DFT results

bare TiN(100), Si atom (in SiH3; bonded to 3 H, and to N of the surface) of the adsorbed product of the step Si2H6 → SiH3* + SiH3*, coverage 0.86 per nm²; RPBE ΔSCF on r²SCAN+rVV10 geometries (remark: its lab check passed, but had no case like this; the product may have lower forms); core-level Si 2p3/2 binding energy (from the Fermi level, calibrated to one measured line): 101.69 eV
H-terminated Si(110) (one H per top-layer Si atom), surface Si atom (bonded to 3 Si, and to O of the adsorbate; 0.1 Å above the adsorbate-free surface's top heavy atom) beside reacted hexafluoroacetylacetone (enol) (turned into C5H3F6O2 (with H from the slab, on Si)), adsorbed at a surface density of 0.80 × 10¹⁴ per cm²; r²SCAN ΔSCF on r²SCAN+rVV10 geometries (remark: its lab check passed, but had no case like this; other products may be lower); core-level Si 2p3/2 binding energy (from the vacuum level of the adsorbate-free surface, calibrated to one measured line): 104.92 eV; core-level Si 2p3/2 binding-energy shift (relative to the substrate's own line): 1.04 eV; initial-state part of the Si 2p3/2 shift (relative to the substrate's own line): 0.67 eV; final-state (screening) part of the Si 2p3/2 shift (relative to the substrate's own line): 0.37 eV
Si0.5Ge0.5(100) with every Si–Ge dimer saturated by OH (on Si) and H (on Ge), adjacent dimers in a row oppositely oriented, surface Si atom (bonded to O and Si, and to 2 O of the adsorbate; 1.1 Å below the adsorbate-free surface's top heavy atom) beside reacted RuO4 (split into O2Ru (on Ge and Si), O (on Si) and O (on Ge and Si)), adsorbed at a surface density of 0.82 × 10¹⁴ per cm²; r²SCAN ΔSCF on r²SCAN+rVV10 geometries (remark: its lab check passed, but had no case like this; one random arrangement of the alloy; other products may be lower); core-level Si 2p3/2 binding energy (from the vacuum level of the adsorbate-free surface, calibrated to one measured line): 105.67 eV; core-level Si 2p3/2 binding-energy shift (relative to the substrate's own line): 2.04 eV; initial-state part of the Si 2p3/2 shift (relative to the substrate's own line): 0.79 eV; final-state (screening) part of the Si 2p3/2 shift (relative to the substrate's own line): 1.25 eV
bare β-Si3N4(0001), surface Si atom (bonded to 3 N, and to I of the adsorbate; 0.2 Å below the adsorbate-free surface's top heavy atom) beside reacted SiH2I2 (split into H2ISi (on N and Si) and I (on Si)), coverage 0.67 per nm²; HSE06 ΔSCF on r²SCAN+rVV10 geometries (remark: its lab check passed, but had no case like this; the surface is metastable, as it has a lower form; other products may be lower); core-level Si 2p3/2 binding energy (from the vacuum level of the adsorbate-free surface, calibrated to one measured line): 107.71 eV; core-level Si 2p3/2 binding-energy shift (relative to the substrate's own line): 0.89 eV